With WC, we obtain for half-Heusler titanium cobalt antimonide a m_e* of 2.06 m0.

Calculations on SiBiTe3 (space group P-31m) with r2SCAN+D3(BJ) yield an E_form of -0.22 eV atom⁻¹.